Computed values

With rev-vdW-DF2, we obtain for Al(CH3)2Cl adsorbed on Al-terminated RuAl(100) precovered with 16.7 O per nm² (1.07 nm² cell) (remark: the surface itself rearranges; the layer rearranges into a lower form than its reference; it may split as it lands; the layer has a lower arrangement that the search missed) a shortest Al_ads–Al_surf distance of 3.17 Å, a shortest Cl–Al bond length between adsorbate and surface of 2.26 Å, an intramolecular Al–C bond length of the adsorbed species of 1.96 Å and an intramolecular Al–Cl bond length of the adsorbed species of 2.43 Å.
Calculations on Al(CH₃CH(CH₂)CH₃)2F/NiAl(100) (Al-terminated) with rev-vdW-DF2 (remark: some starts fell apart, so it may be short-lived) yield a shortest Al_ads–Al_surf distance of 2.65 Å, a shortest F–Al bond length between adsorbate and surface of 1.81 Å, an intramolecular Al–C bond length of the adsorbed species of 2.00 Å, a largest C-C bond length inside the adsorbate of 1.53 Å, an intramolecular C–H bond length of the adsorbed species of 1.14 Å and an intramolecular Al–F bond length of the adsorbed species of 1.92 Å.